Computed values

interstitial-site F at the 70° asymmetric boundary joining (10 -6 -4 1) and (8 -6 -2 -9) grain surfaces in Ru (hcp) (number 11 of 79 candidate sites, most stable first, ranked by a machine-learned force field, solute areal density 0.99 nm⁻²) was studied in GGA-PBEsol (remark: not checked against measurements), where its energy of segregation from the most favorable bulk Ru site (negative for exothermic segregation) equals -2.20 eV.
the TaCl4⁻ + SiH3 dissociation channel of gas-phase Ta(SiH3)Cl4⁻ was studied in ωB97M-V//ωB97X-D3(BJ) (remark: not checked against measurements; a ground state's spin is unsure), where its fragmentation energy at 0 K equals 2.43 eV.
Within GGA-PBEsol, P on O's site in ZnInGaO4 (space group R3m) (ordered model, (3 Ga + 1 Zn)-coordinated O site, charge -1) (remark: its small supercell probably lowers the symmetry) is found to have a shortest P–Ga distance around P (×3) of 2.17 Å, a spring constant along the P–Ga axis for each of the 3 nearest Ga atoms of 13.2 eV/Å², a shortest P–In interatomic distance of 2.49 Å, a radial force constant of the shortest P–In pair of 7.2 eV/Å², a shortest P–Zn interatomic distance of 2.87 Å and a radial force constant of the shortest P–Zn pair of -0.2 eV/Å².
4H-SiC (P63mc) with a substitutional In concentration of 3.0×10²¹/cm³ (6.25% of C lattice sites) (ordered array of neutral impurities on hexagonal (h) sites, 4 nearest-neighbor Si, pure host's r2SCAN lattice, local symmetry 3m, spin-orbit coupling neglected) was studied in HSE06 on r²SCAN geometries (remark: not checked against measurements; another form is close in energy, and other methods may prefer it), where its band velocity relative to the undoped band's (corrected for the array's band folding, valence band, at the level that one hole per dopant would reach) equals 0.74, its retained spectral weight of the unfolded valence band at the energy corresponding to one hole per dopant equals 64 %, its share of the band on In (valence band, at the level that one hole per dopant would reach) equals 0.3 % and its share of the band on the replaced atom before doping (valence band, at the level that one hole per dopant would reach) equals 4.6 %.
Within PBEsol on r²SCAN+rVV10 geometries, a substrate-free ZrO2 film 8 cation layers thick, cut parallel to the (011) plane of the monoclinic P21/c crystal (adsorbate density 1 NH3/38 Å² on each face) (remark: not checked against measurements) is found to have a specific surface energy (mean of both faces, relative to the crystal and free NH3 at 0 K) of 0.9 J/m², a ΔE vs. bulk m-phase (P21/c) and free NH3 at 0 K of 255.8 meV per cation and a reaction energy per NH3 taken up by the bare film (negative if exothermic) of -1.482 eV.
Within r²SCAN+rVV10, the band of the skeletal bend at C bonded to C and three F (mixed with the skeletal bend at C bonded to C and two O; the 3rd highest in wavenumber of 4 such; 3 modes per cell) at the reacting site after the step OH* + CF3COOH → O2CCF3* + H2O on hydroxylated monoclinic HfO2(-111), with 2.3 terminal OH and 2.3 bridging OH per nm² (1.3 nm² cell) (remark: not checked against measurements; the product may have lower forms) is found to have an integrated IR absorption intensity per cell, polarised along the surface normal of 11 km/mol.
Within r²SCAN molecular dynamics, one impact of a neutral 15 eV Ar atom on bare (100) face of Si with tilted dimers in p(2×2) periodicity (incident along the normal, aimed at a point 0.1 Å from the middle of the widest gap between the top atoms, on a line that passes 2.00 Å from Si 1.4 Å below the top and 0.10 Å from Si 2.7 Å below the top, slab at 0 K) (remark: one trajectory, not a mean) is found to have a d_max(Ar) below the top atom of the target (negative above it) of 1.50 Å, a minimum projectile–Si distance along the trajectory of 1.82 Å and a max. recoil energy (target Si atoms) of 3.55 eV.
The reaction O-H* + HfCl4 → O-HfCl3* + HCl at a full inhibitor layer of pyridine (bound by pyridine + H* → C5H6N*; 1.4 per nm²) on amorphous TiO2 with 4.1 OH per nm² (1.46 nm² cell, gas at 10 Pa) was studied in transition-state theory on optB88-vdW//r²SCAN+rVV10 (remark: not checked against measurements; from a constrained structure, not a true saddle; includes a rearrangement of the surface; one patch of a glass that a learned potential made; the reference layer relaxed to a lower form; with estimated vibrations), where its common logarithm of the net per-site reaction rate in s⁻¹ at 150 °C, competition from other reactions ignored equals 2.0, its common logarithm of the net per-site reaction rate in s⁻¹ at 250 °C, competition from other reactions ignored equals 4.0 and its common logarithm of the net per-site reaction rate in s⁻¹ at 350 °C, competition from other reactions ignored equals 4.1.
Within ωB97M-V//ωB97X-D3(BJ), the gas-phase dissociation SiMe3(NiPr2)⁺ → SiMe2(NiPr2) + CH3⁺ (remark: not checked against measurements) is found to have a fragmentation energy at 0 K of 6.43 eV.
H_i in hexagonal GaN (charge state -1) was studied in HSE, where its shortest H–Ga distance around H (×3) equals 1.84 Å, its spring constant along the H–Ga axis for each of the 3 nearest Ga atoms equals 1.2 eV/Å², its shortest H–N distance around H (×3) equals 2.31 Å, its spring constant along the H–N axis for each of the 3 nearest N atoms equals 2.9 eV/Å², its interatomic distance r between H and its 4th–6th closest N atoms equals 2.36 Å and its H–N stretching force constant for the 4th to 6th nearest N atoms equals 3.3 eV/Å².
Within a collision-limit estimate on PBE0-D3(BJ), the gas-phase reaction HfCl4(PH3) → HfCl4 + PH3 (remark: not checked against measurements) is found to have an upper limit of log10 k∞ (k∞ in s⁻¹) at 200 °C of 11.9 and an upper limit of log10 k∞ (k∞ in s⁻¹) at 300 °C of 12.8.
Within LAK + defect scattering theory, Ni_Al in tetragonal Al3 Zr1 (space group I4/mmm) (Al 4d site, D0_23 structure) (remark: not checked against measurements) is found to have a direction-averaged residual resistivity per atomic percent in the dilute limit of 18.8 μΩ cm per at.%.
Within B3LYP-D4/C-PCM, the third transition state in the aqueous oxidation of the Si-H bond of Si(OH)3-H by peracetic acid (3 further explicit waters, etchant at 1 mol/L, multistep oxidation; at this point: H-O forms, Si-H breaks, O-O breaks and 2 H transfers) is found to have a Si–H(leaving group) distance of 1.582 Å and an absolute value of the imaginary frequency of 632 cm⁻¹.
Within ωB97M-V//ωB97X-D3(BJ), dissociative electron capture by gaseous FeF(CO)4 to form the FeF(CO)3⁻ anion and neutral CO (remark: not checked against measurements; the double hybrid and the other functionals disagree; spin-contaminated) is found to have a 0 K thermochemical threshold energy of -1.51 eV.
Within r²SCAN+rVV10, the reaction Si-O + HF → Si-F + H-O of one molecule with one Si-O bond in low-density amorphous SiO2 (single site chosen for a low-energy product: bond length 1.63 Å, Si under attack with 4 O neighbors, departing O with 2 Si neighbors and a bond angle of 160°) (remark: this method missed its lab check on reaction energies; the glass is a bond-switching model) is found to have a ΔG_rxn (25 °C, each gas at 1 bar) of -0.38 eV, a ΔG_rxn (400 °C, each gas at 1 bar) of 0.18 eV and a ΔG_rxn (900 °C, each gas at 1 bar) of 0.90 eV.
The reaction MoCl5 → MoCl4* + Cl* at a full inhibitor layer of acetic acid (bound by AcOH + OH* → C2H3O2* + H2O; 5.7 per nm²), less one molecule per cell, on native cobalt oxide, modelled as wurtzite CoO(0001) with 5.7 bridging OH/nm² (1.40 nm² supercell, gas pressure 10 Pa) was studied in transition-state theory on rev-vdW-DF2//r²SCAN+rVV10 (remark: not checked against measurements; from a constrained structure, not a true saddle; its electronic state is in doubt; the rate leaves out the wait in a deeper state, so may be far too fast; the top may be a constrained point on the way into the layer; this method nearly closes the oxide's gap; with estimated vibrations), where its Arrhenius activation energy at 400 °C, relative to the adsorbed state equals 0.51 eV, its log10 of the rate constant from the adsorbed state in s⁻¹ at 400 °C equals 9.4 and its base-10 logarithm of the reactive sticking coefficient, 400 °C equals -0.1.
interstitially incorporated Ag in amorphous Na2Si2O5 (Fermi energy at midgap) was studied in r²SCAN (remark: not checked against measurements; a learned potential made the glass), where its energetically favoured charge state equals 1 e.
Within GGA-PBEsol, the band of the O-H stretch of hydrogen-bonded OH bonded to three Mg (2 modes per cell) at the reacting site after the step O-H* + MoO2Cl2 → O-MoO2Cl* + HCl on hydroxylated MgO(111), with 13.1 bridging OH per nm² (0.9 nm² cell) (remark: the product may have lower forms) is found to have a mean bond length ⟨r⟩ of the stretching bonds of 0.975 Å.
Within scalar-relativistic PBE0, a pair of neutral As and Ba atoms in vacuum (ΔE = E_pair − ΣE_atom, lowest electronic state identified) (remark: not checked against measurements) is found to have an interatomic potential energy U(r) at r = 1.3 Å of 68.49 eV, an interatomic potential energy U(r) at r = 1.4 Å of 46.34 eV, an interatomic potential energy U(r) at r = 1.5 Å of 31.08 eV, an interatomic potential energy U(r) at r = 1.6 Å of 20.62 eV, an interatomic potential energy U(r) at r = 1.8 Å of 8.489 eV and an interatomic potential energy U(r) at r = 2 Å of 2.558 eV.
near-interface W_In in an a-HfO2/a-In3GaZn2O8 stack (a-In3GaZn2O8 side of interface 1, d = 3.0 Å) was studied in HSE (remark: one site in one model; shallow levels aren't counted), where its stable charge state at the VBM of amorphous In3GaZn2O8 equals 3 e and its stable charge q with the Fermi energy at the amorphous In3GaZn2O8 conduction-band edge equals 2 e.
Within r²SCAN+rVV10, wurtzite-structure ZnO with 33.3% of its cation sites occupied by Mg ((0001) thin film under +3% biaxial strain, one quasirandom Zn32Mg16O48 supercell) is found to have a V/N_cation of 23.86 Å³, an axial ratio c/a of 1.484, a mean u parameter of 0.4033 and a mean biaxial stress (tension positive) of 5.2 GPa.
gas-phase BeH2 fragmenting into BeH and atomic hydrogen was studied in ωB97M-V//ωB97X-D3(BJ) (remark: not checked against measurements), where its bond strength (BDE, 0 K) equals 4.11 eV.
One impact of a neutral 25 eV Ar atom on restructured model of amorphous Si3N4 containing NH2 and NH (incident along the normal, aimed at a point 0.1 Å from the middle of the widest gap between the top atoms, on a line that passes 1.87 Å from H 2.1 Å below the top and 0.54 Å from N 3.1 Å below the top, slab at 0 K, at the moment of the greatest force on the projectile) was studied in HSE06 on r²SCAN geometries (remark: not checked against measurements; one trajectory, not a mean; a learned potential made the glass), where its potential energy relative to the slab at rest and the projectile at infinity equals 9.32 eV.
Within scalar-relativistic LDA, a pair of neutral Kr and Nb atoms in vacuum (lowest-lying state found, central collision (b = 0), energy in the centre-of-mass frame) (remark: not checked against measurements) is found to have an internuclear separation at closest approach for E = 1 eV of 2.159 Å, an internuclear separation at closest approach for E = 3 eV of 1.984 Å, an internuclear separation at closest approach for E = 10 eV of 1.730 Å, an internuclear separation at closest approach for E = 30 eV of 1.460 Å, an internuclear separation at closest approach for E = 100 eV of 1.159 Å and an internuclear separation at closest approach for E = 300 eV of 0.894 Å.